First-principles data

| crystal | space group | case | functional | result |
|---|---|---|---|---|
| orthorhombic CoNbSi | Pnma, orthorhombic | - | DFT-r2SCAN | mean ε2 of the transitions between bands from 800 to 2500 nm 37.3; mean absorption of a small sphere in water from 700 to 1350 nm 3.4 μm² per μm³; mean absorption of a small sphere in water from 400 to 700 nm 12.0 μm² per μm³ |
| monoclinic RuMgO4 | P2/c, monoclinic | - | r2SCAN with the gap of HSE06, with independent particles | film's extinction coefficient k at 365 nm 1.17; film's refractive index n at 365 nm 2.61 |
| CdZnTe2 | P-4m2 | - | r2SCAN+rVV10 | lattice thermal conductivity in its best direction at 300 K by the Boltzmann equation in r2SCAN 5.93 W/(m K) |
| Nb2Hg2O7 pyrochlore | - | - | DFT-HSE06 | energy of formation -1.86 eV per atom |
| monoclinic Mo5LaO8 | P2_1/c, monoclinic | - | DFT-PBEsol | bulk modulus 208 GPa |
| tetragonal Hf3Ge2 | P4/mbm, tetragonal | - | DFT-r2SCAN | spin polarisation of the current, negative for the minority spin 0.00 %; lowest plasma frequency of any direction 3.30 eV; highest plasma frequency of any direction 3.75 eV; resistivity times mean free path 16.1 10⁻¹⁶ Ω m²; resistivity times mean free path, along the best axis 13.2 10⁻¹⁶ Ω m²; resistivity times mean free path, along the worst axis 18.2 10⁻¹⁶ Ω m² |
| orthorhombic Mo4N3 | Imm2, orthorhombic | - | DFT-r2SCAN | ratio of the second-greatest to the greatest of the three principal plasma energies 0.99; share of sunlight that a flat surface absorbs 41 %; transmittance of daylight through a film 200 nm thick 0.00 %; plasmonic quality −ε1/ε2 at 555 nm 0.00; reflectance at 555 nm 54 %; contrast of the reflectance between polarisations at 555 nm 11 points |
| orthorhombic Ti2ScN | Cmmm, orthorhombic | - | DFT-r2SCAN | energy of formation -1.03 eV per atom |
| Zn3BeTe4 | P-43m | temperature: 900, carriers: electrons, doping: 19 | AMSET, without screening, in r2SCAN with spin-orbit coupling | Seebeck coefficient with 10¹⁹ electrons per cm³ at 900 K by AMSET -461 μV/K |
| chalcopyrite silver aluminium sulfide | - | - | DFT-r2SCAN | lattice thermal conductivity in its best direction at 300 K by the Boltzmann equation in r2SCAN 1.14 W/(m K) |
| orthorhombic ZnCa3 | Cmcm, orthorhombic | (021) surface | DFT-r2SCAN | work function 2.68 eV |
| tetragonal Hg2Sr3 | P4/mbm, tetragonal | - | DFT-r2SCAN | shear modulus 9 GPa; Young's modulus 23 GPa |